Calculated properties

At the an optimally tuned hybrid (PBE-based, with a spin-orbit correction) level, chalcopyrite MgSnP2 shows a calculated optimally tuned hybrid-functional separation between the lowest direct gap and the fundamental gap of 0.00 eV. According to an optimally tuned hybrid (PBE-based, with a spin-orbit correction), AgCuAl2Te4 (space group I-4, #82) has a calculated optimally tuned hybrid-functional separation between the lowest direct gap and the fundamental gap of 0.00 eV. At the an optimally tuned hybrid (PBE-based, with a spin-orbit correction) level, AlSb shows a calculated optimally tuned hybrid-functional separation between the lowest direct gap and the fundamental gap of 0.54 eV. According to an optimally tuned hybrid (PBE-based, with a spin-orbit correction), beta-InSe has a calculated optimally tuned hybrid-functional separation between the lowest direct gap and the fundamental gap of 0.00 eV. At the an optimally tuned hybrid (PBE-based, with a spin-orbit correction) level, In2TeSe4 (space group I4/m, #87) shows a calculated optimally tuned hybrid-functional separation between the lowest direct gap and the fundamental gap of 0.09 eV. At the an optimally tuned hybrid (PBE-based, with a spin-orbit correction) level, Tl2TeO3 (space group P2_1/c, #14) shows a calculated optimally tuned hybrid-functional separation between the lowest direct gap and the fundamental gap of 0.02 eV. At the an optimally tuned hybrid (PBE-based, with a spin-orbit correction) level, SrHf(BO3)2 (space group R-3, #148) shows a calculated optimally tuned hybrid-functional separation between the lowest direct gap and the fundamental gap of 0.10 eV. At the an optimally tuned hybrid (PBE-based, with a spin-orbit correction) level, AgInSeS (space group I2_12_12_1, #24) shows a calculated optimally tuned hybrid-functional separation between the lowest direct gap and the fundamental gap of 0.00 eV. According to an optimally tuned hybrid (PBE-based, with a spin-orbit correction), NaInS2 (space group R-3m, #166) has a calculated optimally tuned hybrid-functional separation between the lowest direct gap and the fundamental gap of 0.24 eV. According to an optimally tuned hybrid (PBE-based, with a spin-orbit correction), Sr2MgWO6 (space group P21/c) has a calculated optimally tuned hybrid-functional separation between the lowest direct gap and the fundamental gap of 0.00 eV. According to an optimally tuned hybrid (PBE-based, with a spin-orbit correction), beta-LiGaO2 has a calculated optimally tuned hybrid-functional separation between the lowest direct gap and the fundamental gap of 0.00 eV. At the an optimally tuned hybrid (PBE-based, with a spin-orbit correction) level, Al4SnBi2Te (space group I-42m, #121) shows a calculated optimally tuned hybrid-functional separation between the lowest direct gap and the fundamental gap of 0.00 eV. At the an optimally tuned hybrid (PBE-based, with a spin-orbit correction) level, thortveitite-type Cd2V2O7 shows a calculated optimally tuned hybrid-functional separation between the lowest direct gap and the fundamental gap of 0.25 eV. According to an optimally tuned hybrid (PBE-based), CaS3O10 (space group P2_1/c, #14) has a calculated optimally tuned hybrid-functional separation between the lowest direct gap and the fundamental gap of 0.00 eV, a SR exact-exchange weight from optimal tuning of 37.4 % and a second central moment of the Wannier function used in the tuning procedure of 2.06 Å². According to an optimally tuned hybrid (PBE-based, with a spin-orbit correction), zinc-blende CdS (space group F-43m, #216) has a calculated optimally tuned hybrid-functional separation between the lowest direct gap and the fundamental gap of 0.00 eV. At the an optimally tuned hybrid (PBE-based, with a spin-orbit correction) level, Mg2CdSe3 (space group Cc, #9) shows a calculated optimally tuned hybrid-functional separation between the lowest direct gap and the fundamental gap of 0.00 eV. According to an optimally tuned hybrid (PBE-based, with a spin-orbit correction), Ga2TeS2 (space group I41md) has a calculated optimally tuned hybrid-functional separation between the lowest direct gap and the fundamental gap of 0.09 eV. According to an optimally tuned hybrid (PBE-based, with a spin-orbit correction), BiSbS3 (space group Pnma, #62) has a calculated optimally tuned hybrid-functional separation between the lowest direct gap and the fundamental gap of 0.08 eV. According to an optimally tuned hybrid (PBE-based, with a spin-orbit correction), Na3ScBr6 (space group P-31c, #163) has a calculated optimally tuned hybrid-functional separation between the lowest direct gap and the fundamental gap of 0.02 eV. At the an optimally tuned hybrid (PBE-based, with a spin-orbit correction) level, SrZr(BO3)2 (space group R-3, #148) shows a calculated optimally tuned hybrid-functional separation between the lowest direct gap and the fundamental gap of 0.00 eV. According to an optimally tuned hybrid (PBE-based, with a spin-orbit correction), Sr3Al2O6 (space group R32, #155) has a calculated optimally tuned hybrid-functional separation between the lowest direct gap and the fundamental gap of 0.06 eV. At the an optimally tuned hybrid (PBE-based, with a spin-orbit correction) level, KNa2CuO2 (space group I4mm) shows a calculated optimally tuned hybrid-functional separation between the lowest direct gap and the fundamental gap of 0.47 eV. According to an optimally tuned hybrid (PBE-based, with a spin-orbit correction), wurtz-stannite Cu2CdSiSe4 has a calculated optimally tuned hybrid-functional separation between the lowest direct gap and the fundamental gap of 0.00 eV. According to an optimally tuned hybrid (PBE-based, with a spin-orbit correction), Cd4Te3Se (space group Pmm2, #25) has a calculated optimally tuned hybrid-functional separation between the lowest direct gap and the fundamental gap of 0.00 eV.